We ran SCAN on lithium tetraselenophosphate (I4̄2m) (remark: doubtful: it includes the strain energy of another functional's geometry) and found that its enthalpy of formation is -0.87 eV per atom.

We ran SCAN+rVV10 on As1 I4 P3 Te4 (P3m1) and found that its enthalpy of formation is -0.08 eV per atom.

We ran r2SCAN meta-GGA on Ta2Ru2PtCo3 (C2/m) and found that its enthalpy of formation is -0.21 eV per atom.

When NaGeAs (P63mc) is calculated with r2SCAN meta-GGA, the enthalpy of formation is -0.36 eV per atom.

We ran r²SCAN+D3(BJ) on P2 Y1 Zr1 (P4/mmm) and found that its enthalpy of formation is -1.69 eV per atom.

We ran GGA-PBEsol on Au1 Ba1 Sb1 Sr1 (F4̄3m) and found that its enthalpy of formation is -0.90 eV per atom.

When CdPb4S5 (Immm) is calculated with DFT-LDA, the enthalpy of formation is -0.60 eV per atom.

When ordered Cs₁.₅Na₀.₅WO₄ (P3̄m1) is calculated with HSE06 hybrid DFT, the enthalpy of formation is -2.18 eV per atom.